Computed values

## amorphous SiO₂ with 4.1 OH per 100 Å² of surface, reaction O-H* + HfCp(OMe)3 → O-Hf(C5H5)(OMe)2* + MeOH (HfCp(OMe)3 = (cyclopentadienyl)trimethoxohafnium) at a full inhibitor layer of acetic acid (bound by AcOH + OH* → C2H3O2* + H2O; 3.4 per nm²), 1.45 nm² surface unit cell, gas-phase pressure of 10 Pa
transition-state theory on r²SCAN+rVV10 results
remark: not checked against measurements; one patch of a glass that a learned potential made; the slab has a lower form; with estimated vibrations
log10 of the net rate per site in s⁻¹, ignoring competing reactions (150 °C): -1.7
log10 of the net rate per site in s⁻¹, ignoring competing reactions (250 °C): -2.5
log10 of the net rate per site in s⁻¹, ignoring competing reactions (350 °C): -3.1